DFT results

* Mg2HfSiO6 [R3]: PBEsol+U (remark: doubtful) hole mass (harmonic mean over directions) 2.977 m_e
* Nb4AsP3 [Pmm2]: DFT (PBEsol) volume 16 Å³ per atom